First-principles data

Calculations on F6 Ge2 Mn1 (C2/c) with r²SCAN+U+rVV10 yield a distance to the next valence band of its spin of 0.23 eV.

With r²SCAN+U, we obtain for Eu1 F6 Li1 Ni1 (P-31c) a distance to the next valence band of its spin of 0.00 eV.

With r²SCAN+rVV10, we obtain for S6 Sn2 Tl3 U1 (C2/m) a distance to the next valence band of its spin of 0.00 eV.

Calculations on Ba2MgFe2B2P4O18 (P1) with r²SCAN+U yield a distance to the next valence band of its spin of 0.84 eV and a distance to the valence top of the other spin of 0.36 eV.